formula	symmetry	case	theory	remark	result
monoclinic zirconium oxide	-	nickel at the zirconium position ($\mathrm{Ni_{Zr}}$), total magnetic moment 1 μB for q = -1 and 2 μB for q = -2	DFT-HSE06	the host also self-traps holes; from an extrapolated curve; such barriers missed their lab check, and real ones can be far lower	classical capture barrier from the configuration-coordinate curves (hole capture at charge -2) 0.04 eV
Ni$_{2}$Al$_{3}$	P-3m1, no. 164	silver at the nickel position ($\mathrm{Ag_{Ni}}$), rich limits from the elemental reference phases or the onset of spontaneous vacancy formation, neglecting secondary compound phases	optB86b-vdW on r²SCAN geometries	not checked against measurements	solution energy (Ni-rich, Ag from bulk Ag) 1.67 eV; solution energy (Al-rich, Ag from bulk Ag) 0.13 eV
non-crystalline In–Ga–Zn oxide with [In]:[Ga]:[Zn] = 1:4:1	-	Ga atom (bonded to 4 O at 1.84 to 1.90 Å), defect-free, melt-quenched sample 3	r²SCAN with semicore states	such values missed their lab check; a learned potential made the glass	quadrupole coupling C_Q of ⁷¹Ga 17.5 MHz
hydroxylated monoclinic HfO2(001), with 7.6 bridging OH per nm²	-	band of the bend of OH bonded to two Hf (the highest in wavenumber of 4 such; one mode per cell) at the reacting site after the step O-H* + MoO2Cl2 → O-MoO2Cl* + HCl, 1.1 nm² cell	rev-vdW-DF2	such values missed their lab check in r2SCAN+rVV10; the product may have lower forms	harmonic wavenumber 1209 cm-1
GaF$_{3}$(01-12) at its fivefold site	-	ligand transfer F* + BCl3 → Cl* + BFCl2, which hands Cl to a top Ga atom (originally bonded to 5 F; already with 2 Cl in place of as many F), simulation cell with a 2.01 nm² cross-section parallel to the surface	ωB97M-V//r²SCAN+rVV10	r2SCAN+rVV10 missed its lab check on barriers; a higher saddle may lie on the way; other bonds change too	activation barrier (from the adsorbed state) 1.94 eV; overall barrier (largest rise from any state to a later one, desorption included) 1.94 eV
α-cristobalite SiO$_{2}$(101) surface with 4.9 single silanol groups per nm²	-	band of the O-H stretch of hydrogen-bonded OH bonded to Si (the higher in wavenumber of 2 such; one mode per cell) at the reacting site before the step O-Mo(NMe2)3* → O-MoH(NMe2)2* + MeN=CH2 (earlier: Mo(NMe2)4 binds at O-H and loses NMe2 as HNMe2), cell covering 1.6 square nanometres	DFT-PBEsol	-	mean length of the stretching bonds 0.999 Å
Nb$_{4}$N$_{3}$	I4/mmm, no. 139	silver diffusing by the vacancy mechanism, substitutional on the Nb site, paired with V_Nb	RPBE on r²SCAN geometries	the same calculation in r2SCAN missed its lab check	activation energy of diffusion at a fixed vacancy concentration 3.04 eV
Ge(001)-(2×1) with no spectator adsorbates around the reaction site	-	reaction Br* + H* → HBr(g) (recombinative desorption) at facing atoms of two dimer rows (Ge-Br and Ge-H), cell cross-section 2.56 nm² parallel to the surface	RPBE//r²SCAN+rVV10	r2SCAN+rVV10 missed its lab check on barriers; no saddle was found	activation barrier 1.15 eV